Computed values

With r²SCAN, we obtain for Cu2CdGeTe3Se (space group Cm) a r2SCAN Eg w/o SOC of 0.13 eV.
Calculations on Be(OH)2 (space group P212121) with r²SCAN yield a r2SCAN Eg w/o SOC of 6.21 eV.
Calculations on Cs3SrAg2(SCN)7 (space group I-42m) with r²SCAN yield a r2SCAN Eg w/o SOC of 3.77 eV.
Calculations on Na2SnSiO4(CO3) (space group P21/m) with r²SCAN yield a r2SCAN Eg w/o SOC of 4.05 eV.
With r²SCAN, we obtain for sodium zinc fluoride (NaZn3F7) (space group C2/c) a r2SCAN Eg w/o SOC of 3.53 eV.
With r²SCAN, we obtain for sodium platinum indium oxide (Na3PtIn3O8) (space group R-3m) a r2SCAN Eg w/o SOC of 2.50 eV.
With r²SCAN, we obtain for ordered K0.5Li0.5I (space group Cmcm) a r2SCAN Eg w/o SOC of 4.58 eV.
Calculations on Cs4AgBr2Cl (space group P2/m) with r²SCAN yield a r2SCAN Eg w/o SOC of 2.40 eV.